Computed values

Task: estimate the DFT-r2SCAN result for a nanosheet of GaSe.
Answer: enthalpy of formation -0.68 eV per atom